DFT results

Calculations on Al$_{5}$InAs$_{3}$P$_{3}$ (P3m1, No. 156) (-1.5% strain applied along the [11-20] axis) with HSE06 yield an effective mass of electrons of 0.33 m_0.
With GGA-PBEsol, we obtain for BeMn3Te4 (P-4m2) (+2.25% uniaxial strain along [110], other dimensions held) an effective mass of electrons of 5.12 m_0.